compound  functional  remark  theoretical bandgap energy [eV]  experiment
cubic Dy2O3  PBE0  4f levels left out  6.20  band gap = 4.9 eV